| crystal | space group | system | functional | result |
|---|---|---|---|---|
| Y5Sc4Rh4 | I4/m, #87 | - | PET-MAD-S 1.6 (machine-learned potential) | atomic volume 22.7 Å^3/atom |
| BaTeI | C2/m, #12 | neutral Ba vacancy defect (Vac_Ba), 30 atoms/cell | r²SCAN | average outward movement of the atoms coordinating the defect site -0.341 angstrom; maximum host-atom displacement 2.398 angstrom |
| Pt7Ag | Fm-3m | neutral Pt-on-Ag antisite, 32-atom cell, Ag-rich | GGA-PBEsol | defect formation energy 0.33 eV |
| BiTeS2O | P4/nmm | (100) surface, 11.8 Å film | r²SCAN | calculated energy gap 0.00 eV |